According to rMS-RPBEl, a neutral vacant Pd site (site 2 of 5) in Pd<sub>14</sub>CrTe (P4/mmm) (32-atom cell) (remark: doubtful) has a net spin moment of the cell of 5.133 μB.
At the mBEEF level, a Cl-on-Te substitution (next to 2 Mn and 1 Ti) in a sheet of MnTi<sub>2</sub>Te<sub>6</sub> (1 in 18) (remark: doubtful) shows a work function of 5.27 eV.
At the r²SCAN+rVV10 level, ZrHf<sub>2</sub>Ba<sub>2</sub>O<sub>8</sub> (C2/m) (remark: doubtful: it includes the strain energy of another functional's geometry) shows an energy of formation of -3.69 eV per atom.
According to r²SCAN, the (110) surface of AgCu5 (P4/mmm) (5.6 Å film) has a work function of 4.60 eV.